{"compound": "La3AgO6", "space_group": "P2/m", "system": "La(Ag)", "method": "HSE06", "remark": "further charges may be stable", "E(3+/2+) - E_VBM [eV]": 0.54, "E_CBM - E(3+/2+) [eV]": 1.93, "E(2+/0) - E_VBM [eV]": 0.98, "E_CBM - E(2+/0) [eV]": 1.48}
{"compound": "zinc diarsenide", "space_group": "P4_32_12", "system": "Ge(As), site 8b, x/a = 0.17, y/b = 0.69, z/c = 0.45", "method": "r2SCAN with HSE06 band edges", "remark": "further charges may be stable", "number of unpaired electrons per defect of charge 0": 1, "number of unpaired electrons per defect of charge -1": 0.00}